First-principles data

When Hf2S2SeTe (Cm) (Cm order with 30% unlike pairs) is calculated with rVV10 (remark: doubtful: a label or description may not fit the structure that was computed), the relative energy taking the Pm atomic ordering with 60% unlike-species pairs as zero is -5.352 meV/atom.